DFT results

With r²SCAN, we obtain for Pt2S3Tl (#164) a highest principal lattice thermal conductivity (LTC) at 300 K from an r2SCAN phonon BTE calculation of 3.11 W/(m K).

With r2SCAN+rVV10, we obtain for CdMgSeTe (#160) a highest principal lattice thermal conductivity (LTC) at 300 K from an r2SCAN phonon BTE calculation of 7.02 W/(m K).